monoclinic NpSr₂RbO₆ (P2₁/c) | DFT-r2SCAN | electrons per atom (filled shells, Rb 4p) 6.0 | band centre from the valence band top (filled shells, Rb 4p) -9.41 eV | electrons per atom (filled shells, Np 6d) 1.8 | band centre from the valence band top (filled shells, Np 6d) -2.97 eV | electrons per atom (filled shells, Np 5f) 3.5 | band centre from the valence band top (filled shells, Np 5f) -1.83 eV
PtAsBr (P42/mmc) | r²SCAN+rVV10 | electrons per atom (filled shells, Br 4p) 5.4 | band centre from the Fermi level (filled shells, Br 4p) -2.75 eV
tetragonal Mg₂SrSi₂ (I4/mmm) | DFT-r2SCAN | electrons per atom (filled shells, Si 3p) 4.0 | band centre from the Fermi level (filled shells, Si 3p) -2.72 eV
rhombohedral Al₃ZnZr₂ (R-3m) | DFT-r2SCAN | electrons per atom (filled shells, Zr 4d) 3.2 | band centre from the Fermi level (filled shells, Zr 4d) -1.58 eV | electrons per atom (filled shells, Zn 3d) 9.9 | band centre from the Fermi level (filled shells, Zn 3d) -7.61 eV | electrons per atom (filled shells, Al 3p) 2.5 | band centre from the Fermi level (filled shells, Al 3p) -3.39 eV
La2Ag6Al9 (P6/mmm) | DFT-r2SCAN | electrons per atom (filled shells, Al 3p) 2.4 | band centre from the Fermi level (filled shells, Al 3p) -3.18 eV
V10Ga6N (P-31m) | DFT-r2SCAN | electrons per atom (filled shells, N 2p) 4.1 | band centre from the Fermi level (filled shells, N 2p) -5.80 eV
hexagonal AgGdO₂ (P6₃/mmc) | DFT-r2SCAN | electrons per atom (filled shells, O 2p) 4.9 | band centre from the valence band top (filled shells, O 2p) -2.33 eV
inverse weberite MnGaF₅·2H₂O | r²SCAN+U | electrons per atom (filled shells, Mn 3d) 5.1 | band centre from the valence band top (filled shells, Mn 3d) -1.55 eV | electrons per atom (filled shells, Ga 4s) 0.4 | band centre from the valence band top (filled shells, Ga 4s) -7.82 eV | electrons per atom (filled shells, Ga 4p) 0.5 | band centre from the valence band top (filled shells, Ga 4p) -5.65 eV
orthorhombic Sr₃Ge₅ (Cmcm) | DFT-r2SCAN | electrons per atom (filled shells, Ge 4s) 1.6 | band centre from the Fermi level (filled shells, Ge 4s) -8.21 eV | electrons per atom (filled shells, Ge 4p) 3.1 | band centre from the Fermi level (filled shells, Ge 4p) -2.80 eV
tetragonal InPd₆Pa (P4/mmm) | DFT-r2SCAN | electrons per atom (filled shells, In 5s) 1.2 | band centre from the Fermi level (filled shells, In 5s) -5.98 eV | electrons per atom (filled shells, In 5p) 1.9 | band centre from the Fermi level (filled shells, In 5p) -3.97 eV
hexagonal Mn₃Sc₃Ge₂Si (P-62m) | DFT-r2SCAN | electrons per atom (filled shells, Sc 3d) 1.9 | band centre from the Fermi level (filled shells, Sc 3d) -2.13 eV | electrons per atom (filled shells, Mn 3d) 5.7 | band centre from the Fermi level (filled shells, Mn 3d) -3.00 eV | electrons per atom (filled shells, Ge 4s) 1.4 | band centre from the Fermi level (filled shells, Ge 4s) -9.19 eV
La2MnFeO6 (P-1) | r²SCAN+U | electrons per atom (filled shells, Fe 3d) 6.1 | band centre from the valence band top (filled shells, Fe 3d) -3.69 eV | electrons per atom (filled shells, O 2p) 4.9 | band centre from the valence band top (filled shells, O 2p) -3.97 eV